Simulation summary

[rev-vdW-DF2//r2SCAN+rVV10] clean TiN(100), reaction CoCp(CO)2 → Co(CO)2* + C5H5* (CoCp(CO)2 = dicarbonyl(cyclopentadienyl)cobalt), 1.16 nm² cell (remark: r2SCAN+rVV10 missed its lab check on barriers; a higher saddle may lie on the way; a lower path may exist; the saddle may be that of another motion): apparent barrier (transition state vs. separated reactants) = -0.64 eV
[LAK ΔSCF on r2SCAN geometries] a-InGaZnO₄ model prepared by cooling at 270 K/ps, Zn atom (with a share of the trapped electrons; neighbours O at 2.02, 2.05 and 2.08 Å; nearest metal Ga at 2.53 Å; 1.82 Å from the defect) at an O vacancy (charge 0; the missing O was bonded to 1 In, 1 Ga and 2 Zn; nearest metals Ga at 1.5 Å, Zn at 1.8 Å, In at 2.3 Å, Zn at 2.6 Å and Ga at 3.4 Å) (remark: not checked against measurements; a learned potential made the glass; the structure isn't a minimum in HSE06; includes a lasting rearrangement of the glass): zinc 2p core-level binding energy minus its mean value in the film without defects = -0.25 eV